crystal & symmetry & case & functional & result \\
\hline
MgAg$_{2}$GeS$_{4}$ & I$\bar{4}$2m, No. 121 & - & DFT-PBEsol & conduction-band effective mass 0.16 m_0 \\
HfZrB & C2/m & - & DFT-PBEsol & atomic volume 16 Å³ per atom \\
PbNbF6 & Fm-3m & - & DFT-r2SCAN & K$_{0}$ 54 GPa \\
CuAgP$_{2}$O$_{4}$ & P1, No. 1 & on the lattice of CuAgAs2O4 & GW (G0W0@PBEsol) & theoretical minimum direct energy gap 4.252 eV \\
Ta$_{2}$PdS$_{6}$ & C2/m, No. 12 & +1% biaxial strain in the (100) plane & rVV10 & density of states N(E) averaged over approximately E$_{F}$ ± 0.2 eV 0.106 states/eV per atom; strain energy per atom 1.345 meV atom⁻¹; average in-plane stress (tensile positive) 1.152 GPa \\
Co$_{2}$HfSi$_{2}$ & I4/mmm, No. 139 & - & DFT-r2SCAN & unit cell dimension a 3.698 Å; lattice constant c 9.534 Å; calculated density 8.980 g/cm^3; mean nearest-neighbour (NN) spacing 2.346 Å \\
InGa$_{2}$TeSe$_{2}$ & P3m1, No. 156 & -2% biaxial strain in the (0001) plane & evGW@r2SCAN & theoretical band-gap energy 1.8 eV \\
Y$_{4}$Au$_{3}$Zn & P4/mmm, No. 123 & - & PET-OMAD-S (machine-learned potential) & formation energy per atom -0.7 eV atom⁻¹ \\
TiCrC & R3m, No. 160 & - & SevenNet-l3i5 (machine-learned potential) & lowest zone-center optical phonon frequency (negative if imaginary) 161.2 cm^-1 \\
BaPdGa & P2$_{1}$/c, No. 14 & - & SevenNet-0 (machine-learned potential) & formation energy per atom -0.7 eV atom⁻¹ \\
W$_{2}$Ta$_{3}$Ni & P4/mmm, No. 123 & +2.25% shear strain between [001] and [100] & MACE-MPA-0 (machine-learned potential) & strain energy per atom 1.771 meV atom⁻¹; τ$_{shear}$ 1.556 GPa \\
C32H22O2 & P21/c & - & r2SCAN+D3(BJ) & directionally averaged hole effective mass (harmonic mean) 0.809 m_0 \\
Cd$_{2}$Hg$_{2}$STe$_{3}$ & P3m1, No. 156 & -1% biaxial strain in the (0001) plane & DFT-r2SCAN & out-of-plane strain normal to (0001) 0.788 % \\
Au4Si & I-42m & - & DFT-PBEsol & formation energy per atom 0.0 eV atom⁻¹ \\
Ta$_{3}$V$_{3}$N$_{10}$ & Amm2, No. 38 & - & LAK & directionally averaged hole effective mass (harmonic mean) 0.497 m_0 \\
La$_{2}$Ag$_{3}$Ni & Pmm2, No. 25 & - & r2SCAN+rVV10 & formation energy per atom -0.2 eV atom⁻¹ \\